{"compound": "tetragonal HgBeGeS4", "space_group": "I-4", "method": "HISS", "electron effective mass [m₀]": 0.23}
{"compound": "tetragonal ordered In0.2Al0.8N", "space_group": "I-4", "method": "r²SCAN", "electron effective mass [m₀]": 0.28}
{"compound": "monoclinic Ca6Se4S", "space_group": "C2", "method": "r²SCAN", "remark": "doubtful", "electron effective mass [m₀]": 0.59}
{"compound": "orthorhombic Ga3In3SbAs5", "space_group": "Pmm2", "method": "HSE06", "electron effective mass [m₀]": 0.03}
{"compound": "orthorhombic Mg3Hg2S2Te3", "space_group": "Imm2", "method": "r²SCAN", "electron effective mass [m₀]": 0.13}
{"compound": "Tl2PbI3Cl", "space_group": "Cm", "method": "AM05", "electron effective mass [m₀]": 0.47}
{"compound": "defect chalcopyrite Al2HgTe4", "method": "GLLB-SC", "electron effective mass [m₀]": 0.29}
{"compound": "orthorhombic B3NP2", "space_group": "Imm2", "method": "PBEsol", "electron effective mass [m₀]": 0.38}
{"compound": "triclinic ReLi2Br2Cl4", "space_group": "P-1", "method": "rVV10", "remark": "not the ground state; doubtful", "electron effective mass [m₀]": 1.94}
{"compound": "monoclinic Al2Cu2SSe3", "space_group": "C2", "method": "r²SCAN", "electron effective mass [m₀]": 0.18}
{"compound": "monoclinic SrH2PbO2BrCl", "space_group": "Cm", "method": "PBEsol+D3(BJ)", "electron effective mass [m₀]": 0.61}
{"compound": "Co2AsPO8", "space_group": "P-1", "method": "LDA", "electron effective mass [m₀]": 1.04}